With rev-vdW-DF2, we obtain for Rh_3 cluster on the bare (0001) surface of hexagonal La2O3 (without surface reaction) (remark: the same calculation in r2SCAN+rVV10 missed its lab check) an E(heaped or upright) − E(flat-lying) of 0.82 eV.